Within hybrid DFT (HSE06), a near-interface V_Ga for Si3N4 on polar-face Al0.25Ga0.75N (3.9 Å into Al0.25Ga0.75N from interface 2, N-polarity (000-1) face of Al0.25Ga0.75N touching Si3N4, 4 bonds to N) (remark: one site in one model; the defect moves or rebonds away from this site; this method missed its lab check) is found to have an ET,vert(+4→+3) − EV(Al0.25Ga0.75N) of 1.08 eV, a Franck-Condon shift in the final state of the +4 → +3 charge transition of 0.80 eV and a ΔQ between the relaxed geometries of charge states +4 and +3 of 1.9 amu^½ Å.
Within hybrid DFT (HSE06), aluminum vacancy near the Al2O3/Al0.25Ga0.75N(0001) interface (3.4-Å depth in Al0.25Ga0.75N relative to interface 1, (0001) (Ga-polar) Al0.25Ga0.75N face adjoining Al2O3, bonded to 4 N atoms) (remark: one site in one model; this method missed its lab check) is found to have an ET,vert(-1→-2) − EV(Al0.25Ga0.75N) of 2.60 eV, a Franck-Condon shift in the final state of the -1 → -2 charge transition of 0.73 eV, an ET,vert(-2→-1) − EV(Al0.25Ga0.75N) of 1.26 eV, a Franck-Condon shift in the final state of the -2 → -1 charge transition of 0.62 eV and a ΔQ between the relaxed geometries of charge states -1 and -2 of 1.8 amu^½ Å.